| Crystal | Symmetry | Case | Method | Result |
|---|---|---|---|---|
| ordered Hf₀.₇₅Zr₀.₂₅S₁.₇₅Te₀.₂₅ | #6 | neutral Hᵢ, 24-atom cell | HSE06+D3(BJ) | electronic density of states near the Fermi level (within about 0.4 eV) 0.190 states/eV per atom |
| AuBiOS | #67 | neutral Hᵢ, 32-atom cell | HSE06 hybrid DFT | electronic density of states near the Fermi level (within about 0.4 eV) 0.077 states/eV per atom |
| FeGa | #166 | Os_{Fe} (site 2 of 3), 1 in 13 | DFT (PBEsol) | electronic density of states near the Fermi level (within about 0.4 eV) 0.741 states/eV per atom; spin polarisation near the Fermi level -30.12 %; total magnetic moment per cell 21.26 μB; maximum local spin moment 2.092 μB |
| Ir4Rh6Ni3Pt | P1 | - | r2SCAN meta-GGA | electronic density of states near the Fermi level (within about 0.4 eV) 1.327 states/eV per atom; ΔE_mix vs. C2/m Ir₂Rh₃Pt₂ and C2/m Ir₂Rh₃Ni₂ 1.917 meV/atom |